First-principles data

[r2SCAN+D3(BJ)] orthorhombic Mo2S8TaV [Pmm2, no. 25], sheared by +4.5% between the [010] and [100] axes: mean distance to the nearest neighbour = 2.388 Å, shortest distance from V to its first shell of neighbours = 2.347 Å, longest distance from V to its first shell of neighbours = 2.374 Å
[HSE06+D3(BJ)] monoclinic S4VZr [P2/m, no. 10]: volume = 19.1 Å³ per atom
[r2SCAN meta-GGA] orthorhombic Ag8CuNi [Cmmm, no. 65], (001) plane strained biaxially by +1.5% (remark: without LO-TO splitting): highest zone-center phonon = 197 cm⁻¹
[PET-OMat-S (machine-learned potential)] monoclinic As2Au2Ba [P21/m, no. 11]: volume = 23.8 Å³ per atom
[LC-ωPBE] antifluorite dimagnesium silicide, (001) plane strained biaxially by +1%: calculated band gap = 4.24 eV; vs experiment: unstrained Mg2Si (antifluorite, Fm-3m): band gap 0.77 eV (0 K)
[HSE06 hybrid DFT] orthorhombic Cu3O5Sr2 [Cmmm, no. 65] (remark: doubtful: it relaxed to a cell whose proportions differ from the given one's by over 8%): formation energy = -1.42 eV per atom
[r2SCAN meta-GGA] cubic AlLiPtTi [F-43m, no. 216] (remark: doubtful): hole mass (harmonic mean over directions) = 1.173 m_e
[DFT-LDA] tetragonal ordered In0.5Al0.5P [P-4m2, no. 115], (100) plane strained biaxially by +3%: volume = 23.3 Å³ per atom